Computed values

Within ωB97X-D3(BJ), an intermediate of the gas-phase ligand exchange Co(acac)2 + AlH3 → CoH(acac) + AlH2(acac) (quartet, with both the old and the new bonds; acac: acetylacetonate) is found to have an Al–O separation for the bond created by the reaction of 1.83 Å and a bond order (Mayer) of the Al–O bond formed on going from reactants to products of 0.62.
Within B3LYP-D4/C-PCM, the third transition state in the aqueous cleavage of the Al-O bond of Al(OH)2(H2O)-OSi(OH)3 (a cluster model of a silicate of Al) by NH3 (3 further explicit waters, etchant at 1 mol/L, a path on which the metal first binds the new group; at this point: Al-O breaks) is found to have an Al–O distance to the leaving group of 2.795 Å and a modulus of the imaginary frequency ω$_i$ of 79 cm⁻¹.
the intermediate that forms as HCl cleaves the Al–O bond of an aqueous Al(OH)F(H$_2$O)-OAl(OH)$_2$(H$_2$O) cluster representing Al$_2$O$_3$ (3 further explicit waters, etchant at 1 mol/L, its parts already together, a path on which the metal first binds the new group; at this point: with the bond whole and a new group other than water on the metal) was studied in B3LYP-D4/C-PCM, where its Al–O distance to the leaving group equals 1.900 Å, its interatomic distance between Al and Cl in the new bond equals 2.357 Å and its bond angle between the newly attached and departing groups equals 87 °.
Within ωB97X-D3(BJ), an intermediate of the gas-phase ligand exchange Al(CH3CH(CH3)O)(CH3)2 + AlH3 → AlH(CH3)2 + AlH2(CH3CH(CH3)O) (S = 0, new bonds formed and old bonds not yet broken) is found to have a r(Al–O) of the scissile bond of 1.85 Å, an Al–O Mayer BO (bond cleaved in the reaction) of 0.62, a r(Al–H) of the scissile bond of 1.73 Å, an Al–H Mayer BO (bond cleaved in the reaction) of 0.51, an Al–H separation for the bond created by the reaction of 1.77 Å and a bond order (Mayer) of the Al–H bond formed on going from reactants to products of 0.43.
the transition state in the aqueous cleavage of the Al-O bond of Al(OH)2(H2O)-OAl(OH)2(H2O) (a cluster model of Al2O3) by acid hydrolysis with H3O⁺ (3 further explicit waters, etchant at 1 mol/L, hydrolysis; at this point: Al-O breaks) was studied in B3LYP-D4/C-PCM, where its Al–O distance to the leaving group equals 2.790 Å and its modulus of the imaginary frequency ω$_i$ equals 99 cm⁻¹.
the transition state of the gas-phase ligand exchange Rh(acac)(cod) + AlH3 → RhH(cod) + AlH2(acac) (singlet path, step 2 of 2; acac: acetylacetonate, cod: 1,5-cyclooctadiene) was studied in ωB97X-D3(BJ), where its Al–O separation for the bond created by the reaction equals 1.82 Å and its bond order (Mayer) of the Al–O bond formed on going from reactants to products equals 0.81.
the transition state of the gas-phase ligand exchange Co(acac)2 + AlH3 → CoH(acac) + AlH2(acac) (quartet path, step 2 of 2; acac: acetylacetonate) was studied in ωB97X-D3(BJ), where its Al–O separation for the bond created by the reaction equals 1.81 Å and its bond order (Mayer) of the Al–O bond formed on going from reactants to products equals 0.93.
the product complex of the gas-phase ligand exchange Hf(CH3O)4 + Al(CH3)3 → Hf(CH3O)3(CH3) + Al(CH3O)(CH3)2 (singlet) was studied in ωB97X-D3(BJ), where its Al–O separation for the bond created by the reaction equals 1.83 Å and its bond order (Mayer) of the Al–O bond formed on going from reactants to products equals 0.62.
Within ωB97X-D3(BJ), an intermediate of the gas-phase reaction Al(CH3CH(CH3)O)(CH3)2 + Si(OH)(OSiH3)3 → Al(CH3)2(OH) + Si(OSiH3)3(OCH(CH3)2) (singlet, with both the old and the new bonds; second reactant: a molecular model of a lone silanol; surface modeled: silica) is found to have a r(Al–O) of the scissile bond of 1.88 Å, an Al–O Mayer BO (bond cleaved in the reaction) of 0.54, a r(Si–O) of the scissile bond of 1.94 Å, a Si–O Mayer BO (bond cleaved in the reaction) of 0.73, an Al–O separation for the bond created by the reaction of 1.83 Å and a bond order (Mayer) of the Al–O bond formed on going from reactants to products of 0.71.
Within ωB97X-D3(BJ), the transition state of the gas-phase reaction Al(CH3CH(CH3)O)(CH3)2 + Si(NH2)4 → Al(CH3)2(NH2) + Si(NH2)3(OCH(CH3)2) (singlet path, step 1 of 2; second reactant: a molecular model of an amino group; surface modeled: silicon nitride) is found to have a r(Al–O) of the scissile bond of 1.84 Å, an Al–O Mayer BO (bond cleaved in the reaction) of 0.64, a r(Si–N) of the scissile bond of 1.94 Å, a Si–N Mayer BO (bond cleaved in the reaction) of 0.79, an Al–N separation for the bond created by the reaction of 1.92 Å and a bond order (Mayer) of the Al–N bond formed on going from reactants to products of 0.70.
gaseous Al(OSiMe3)3 was studied in PBE0-D3(BJ), where its Al-O bond length (central atom to ligand) equals 1.676 Å, its central Al atomic charge from intrinsic atomic orbitals equals 1.47 e and its net atomic charge of the central aluminum atom by Bader partitioning equals 2.54 e.
Within B3LYP-D4/C-PCM, aqueous Al(OH)2(H2O)-OSi(OH)3 (before any attack on the bond shown by the dash) is found to have an Al–O distance to the leaving group of 1.746 Å.
the first intermediate in the aqueous cleavage of the Al-O bond of Al(OH)2(H2O)-OAl(OH)2(H2O) (a cluster model of Al2O3) by H2O2 (keeping its O-O bond) (3 further explicit waters, etchant at 1 mol/L, a path on which the metal first binds the new group; at this point: with the bond whole and a new group other than water on the metal) was studied in B3LYP-D4/C-PCM, where its Al–O distance to the leaving group equals 1.823 Å.
Within ωB97X-D3(BJ), the gas-phase reaction Al(CH3CH(CH3)O)(CH3)2 + Si(OCH3)(OSiH3)3 → Al(OSi(OSiH3)3)(CH3)2 + CH3CH(CH3)OCH3 (second reactant: a molecular model of a methoxy group; surface modeled: silica) (remark: the new group bends back onto the metal, which a surface may not allow) is found to have an Al-O distance (new bond, first product) of 1.73 Å, a Mayer bond order of the new Al-O bond in the first product of 1.01 and a net atomic charge of Al in the first product by Hirshfeld partitioning of 0.56 e.
Within B3LYP-D4/C-PCM, the transition state in the aqueous cleavage of the Al-O bond of [Al(H2O)5-OH2]³⁺ by water (3 further explicit waters, in pure water, water exchange; at this point: Al-O breaks) (remark: continuum solvation is poor at so high a charge) is found to have an Al–O distance to the leaving group of 2.899 Å and a modulus of the imaginary frequency ω$_i$ of 95 cm⁻¹.
gaseous Al(CH3O)Cl2 was studied in PBE0-D3(BJ), where its Al-O bond length (central atom to ligand) equals 1.664 Å, its Al-Cl bond length (central atom to ligand) equals 2.07 Å, its net atomic charge of the central Al (IAO analysis) equals 1.20 e and its Q$_{Bader}$(Al), central atom equals 2.45 e.
Within ωB97X-D3(BJ), the product complex of the gas-phase ligand exchange Cu(dmap)2 + AlH3 → CuH(dmap) + AlH2(dmap) (doublet; dmap: 1-dimethylamino-2-propoxide) is found to have an Al–O separation for the bond created by the reaction of 1.78 Å and a bond order (Mayer) of the Al–O bond formed on going from reactants to products of 1.27.
the third transition state in the aqueous cleavage of the Al-O bond of [Al(OH)3-OSi(OH)3]⁻ (a cluster model of a silicate of Al) by HF (3 further explicit waters, etchant at 1 mol/L, a path on which the metal first binds the new group; at this point: Al-O breaks) was studied in B3LYP-D4/C-PCM, where its Al–O distance to the leaving group equals 2.542 Å and its modulus of the imaginary frequency ω$_i$ equals 67 cm⁻¹.
Within B3LYP-D4/C-PCM, the intermediate that forms as H$_3$PO$_4$ cleaves the Al–O bond of an aqueous AlF$_2$(H$_2$O)-OAl(OH)$_2$(H$_2$O) cluster representing Al$_2$O$_3$ (3 further explicit waters, etchant at 1 mol/L, a path on which the metal first binds the new group; at this point: with the bond whole and a new group other than water on the metal) is found to have an Al–O distance to the leaving group of 1.919 Å.
the protonolysis reaction AlCl3(g) + CH3OH(g) → Al(CH3O)Cl2(g) + HCl(g) was studied in ωB97X-D3(BJ), where its Al-O distance (new bond, first product) equals 1.67 Å, its Mayer bond order of the new Al-O bond in the first product equals 1.25, its net atomic charge of Al in the first product by Hirshfeld partitioning equals 0.60 e, its H–Cl internuclear separation for the new bond in the second-listed product equals 1.28 Å and its second-product Mayer bond order for the newly created H–Cl bond equals 0.99.
Within ωB97X-D3(BJ), the product complex of the gas-phase ligand exchange Pt(acac)2 + Al(CH3)3 → Pt(acac)(CH3) + Al(acac)(CH3)2 (singlet; acac: acetylacetonate) is found to have an Al–O separation for the bond created by the reaction of 1.82 Å and a bond order (Mayer) of the Al–O bond formed on going from reactants to products of 1.52.
the third intermediate in the aqueous cleavage of the Al-O bond of Al(OH)2(H2O)-OSi(OH)3 (a cluster model of a silicate of Al) by H2O2 (keeping its O-O bond) (3 further explicit waters, etchant at 1 mol/L, a path on which the metal first binds the new group; at this point: with the bond whole and a new group other than water on the metal) was studied in B3LYP-D4/C-PCM, where its Al–O distance to the leaving group equals 1.980 Å.
Within ωB97X-D3(BJ), the product complex of the gas-phase ligand exchange Ir(acac)(CO)2 + AlH(CH3)2 → IrH(CO)2 + Al(acac)(CH3)2 (singlet; acac: acetylacetonate) is found to have an Al–O separation for the bond created by the reaction of 1.87 Å and a bond order (Mayer) of the Al–O bond formed on going from reactants to products of 1.27.
the intermediate in the aqueous cleavage of the Al-O bond of Al(OH)2(H2O)-OAl(OH)2(H2O) (a cluster model of Al2O3) by H2PO4⁻ (3 further explicit waters, etchant at 1 mol/L, a path on which the metal first binds the new group; at this point: with the bond whole and a new group other than water on the metal) was studied in B3LYP-D4/C-PCM, where its Al–O distance to the leaving group equals 1.800 Å.